First-principles data

| compound | symmetry | case | method | remark | result |
|---|---|---|---|---|---|
| PbSnSe2 | P4/nmm | Cl incorporated on the Se sublattice (Cl(Se)) (next to 1 Pb and 5 Sn), 12.5% Cl | HSE06 | - | computed energy separation between the highest filled and lowest empty states 0.000 eV |
| BaPdI4O12 | P1 | Sn incorporated on the I sublattice (Sn(I)) (site 3 of 4), 25% Sn | HSE06 | - | computed energy separation between the highest filled and lowest empty states 1.633 eV; M_tot per cell 1 μ_B; highest spin moment of any atom 0.423 μ_B |
| CuZn2P2O8 | P-1 | - | HSE06 | - | computed energy separation between the highest filled and lowest empty states 3.936 eV; highest spin moment of any atom 0.776 μ_B |
| In7P3As4 | R3m | neutral vacancy on the In sublattice (V(In)) (site 2 of 7), 42-atom cell | HSE06 | doubtful: a hybrid seldom loses a moment, so this one has probably kept a false state from its start | computed energy separation between the highest filled and lowest empty states 0.000 eV; M_tot per cell 0.000 μ_B; highest spin moment of any atom 0.459 μ_B |
| Cd5HgTe6 | R3 | neutral vacancy on the Cd sublattice (V(Cd)) (site 2 of 3), 24-atom cell | HSE06 | - | computed energy separation between the highest filled and lowest empty states 0.000 eV |
| SeS | P212121 | Sb incorporated on the Se sublattice (Sb(Se)) (site 2 of 2), 1 in 16 | vdW-DF2 | - | computed energy separation between the highest filled and lowest empty states 0.265 eV |
| BaCaZnSb2 | Cmc21 | Te incorporated on the Sb sublattice (Te(Sb)) (8-fold site), 1 in 12 | PBEsol | - | computed energy separation between the highest filled and lowest empty states 0.000 eV |
| ordered Cd0.5Hg0.5Se0.5Te0.5 | P1 | Bi incorporated on the Te sublattice (Bi(Te)) (site 2 of 3), 1 in 9 | MS-B86bl | - | computed energy separation between the highest filled and lowest empty states 0.000 eV |